Crystal	Space group	Case	Functional	Remark	Result
Sn3GeSe4	Pm	-2.25% uniaxial strain along [010]	r2SCAN+rVV10	-	maximum first-shell Se–neighbour separation r_max 2.800 angstrom; mean transverse normal strain 1.035 %
ZnNaSH	R-3m	at the lattice parameters of NaZnSeH	HSE06 hybrid DFT	-	calculated E_gap 3.26 eV
ZnHg3CdSe5	Imm2	-	Stillinger-Weber (force field)	-	bulk modulus B_0 54 GPa
Zn2Mg2STe3	Pm	-	PET-OMat-S (machine-learned potential)	without LO-TO splitting	ω_max(Γ) 301 1/cm